DFT results

Ti3Pd5 in P4/mmm / r2SCAN+SOC / mean density of states in a window of roughly ±0.4 eV centred on E_F 0.699 states/eV per atom
cubic perovskite strontium ferrate(IV) in Pm-3m, Al(Fe) center, sublattice concentration 1/8 / r2SCAN+rVV10 / mean density of states in a window of roughly ±0.4 eV centred on E_F 0.135 states/eV per atom / total spin moment m_s of the cell 26.6 Bohr magnetons / highest spin magnetic moment among all atomic sites 3.304 Bohr magnetons
Mg2TiGa in P4/mmm, Ta substituting for Ti, 1 in 8 / DFT-r2SCAN / mean density of states in a window of roughly ±0.4 eV centred on E_F 0.502 states/eV per atom
Ba2InPd3 in R-3m, Pd(In)[0] center, cell size N_atoms = 24 / r2SCAN+SOC / mean density of states in a window of roughly ±0.4 eV centred on E_F 0.419 states/eV per atom
CLa5Pb3 in P63/mcm, N(C) center, sublattice concentration 1/4 / BEEF-vdW / mean density of states in a window of roughly ±0.4 eV centred on E_F 0.870 states/eV per atom
Al2LaSiZn in I4mm, Si(Zn)[0] center, cell size N_atoms = 25 / BEEF-vdW / mean density of states in a window of roughly ±0.4 eV centred on E_F 0.444 states/eV per atom
MgO4V2 in I41/amd, Al(V) center, sublattice concentration 1/8 / DFT-r2SCAN (remark: doubtful: the cells may differ in a second way, such as a distortion that only some of them made, so their differences needn't come from the stated change) / mean density of states in a window of roughly ±0.4 eV centred on E_F 0.170 states/eV per atom
Mo2S8TaV in Pmm2, v(Mo)[0] center (site 1 of 2), cell size N_atoms = 24 / r2SCAN+D3(BJ) / mean density of states in a window of roughly ±0.4 eV centred on E_F 0.445 states/eV per atom / spin polarization around the Fermi energy 6.53 % / total spin moment m_s of the cell 0.546 Bohr magnetons / highest spin magnetic moment among all atomic sites 0.438 Bohr magnetons
GePd3Sr2 in R-3m, V(Sr)[0] center, cell size N_atoms = 24 / DFT-HSE06 / mean density of states in a window of roughly ±0.4 eV centred on E_F 0.246 states/eV per atom
Hf3N8VZr4 in R-3m, neutral antisite vanadium on the Zr sublattice (site 2 of 2), cell size N_atoms = 32 / DFT-r2SCAN (remark: doubtful) / mean density of states in a window of roughly ±0.4 eV centred on E_F 0.254 states/eV per atom / total spin moment m_s of the cell 6.431 Bohr magnetons
Nb3ReSe8 in Cm / r2SCAN+D3(BJ) (remark: doubtful) / mean density of states in a window of roughly ±0.4 eV centred on E_F 0.270 states/eV per atom / spin polarization around the Fermi energy -26.09 %
FeMnTi2 in Fm-3m, Mn(Ti)[0] center, cell size N_atoms = 32 / optPBE-vdW / mean density of states in a window of roughly ±0.4 eV centred on E_F 0.845 states/eV per atom / spin polarization around the Fermi energy -26.58 % / total spin moment m_s of the cell 0.697 Bohr magnetons / highest spin magnetic moment among all atomic sites 2.244 Bohr magnetons